Simulation summary

α-cristobalite SiO2(101) slab with single (Q3) silanols at a coverage of 4.9 nm⁻², C atom (bonded to 3 H and C; one of 10 alike) of intact adsorbed Sr(C5Me5)2, coverage = 0.61/nm2 by r2SCAN+rVV10 (remark: at best metastable, as a reacted form is lower) -> r(C-H) 1.09 angstrom, C-C bond distance 1.49 angstrom, z coordinate relative to the highest non-hydrogen atom of the slab without adsorbate 0.7 angstrom
fluorinated anatase TiO2(101), with 5.2 terminal F and 5.2 bridging F per nm², C atom (bonded to 3 H and O) of intact adsorbed MeOH, coverage 0.86 per nm² by r2SCAN+rVV10 -> r(C-H) 1.09 angstrom, r(C-O) 1.44 angstrom, z coordinate relative to the highest non-hydrogen atom of the slab without adsorbate 1.3 angstrom